DFT results

- In3AlGaN2As3 in Cm: LAK (remark: doubtful: it includes the strain energy of another functional's geometry) mixing energy relative to In3Al2N2As3 and In3Ga2N2As3 in the Cm structure -20.10 meV atom⁻¹